DFT results

r2SCAN predicts that an O atom (bonded to 4 In; 3.09 Å from the defect) at interstitial H (charge +1; as a hydroxyl; nearest metals In at 2.6 Å, In at 2.6 Å, In at 2.6 Å, In at 3.1 Å and In at 3.5 Å) in amorphous In$_{2}$O$_{3}$ (remark: not checked against measurements; a learned potential made the glass; without the cell's charged background, about 0.2 eV higher per unit of positive charge; with the core hole its sign may differ) has an O 1s BE shift (initial state only) vs. mean O BE of the defect-free film of 0.24 eV and an O 1s binding energy shift in the initial-state approximation, relative to the same atom without the defect of 0.03 eV.
r2SCAN predicts that an O atom (bonded to 2 In and 2 Zn; 3.02 Å from the defect) at an O vacancy (charge 0; the missing O was bonded to 4 In; nearest metals In at 2.2 Å, In at 2.2 Å, In at 2.4 Å, In at 2.4 Å and In at 3.1 Å) in amorphous multicomponent oxide with In, Ga and Zn cations in a mole ratio of 4:2:3 (remark: not checked against measurements; a learned potential made the glass; with the core hole its sign may differ) has an O 1s BE shift (initial state only) vs. mean O BE of the defect-free film of -0.21 eV and an O 1s binding energy shift in the initial-state approximation, relative to the same atom without the defect of 0.25 eV.